Task: estimate the DFT (r2SCAN) result for BaSr2Ag2 (P21/m).
Answer: ħω_p (intraband, unscreened) 2.65 eV, minimum unscreened ħω_p over polarizations 2.32 eV, lowest volume plasmon energy Ep 8.05 eV, localized surface plasmon resonance quality factor −ε1/ε2 at 633 nm 0.83, solar-weighted absorptance of an optically thick sample 38 % and daylight transmittance of a 10 nm film 49 %

Q: What does DFT (r2SCAN) give for YScAg2Sn2 (P3m1)?
A: The ħω_p (intraband, unscreened) is 1.83 eV, the minimum unscreened ħω_p over polarizations is 1.29 eV, the lowest volume plasmon energy Ep is 12.93 eV, the solar-weighted absorptance of an optically thick sample is 49 %, the daylight transmittance of a 10 nm film is 22 % and the spectral extent of optical hyperbolicity is 0.00 eV.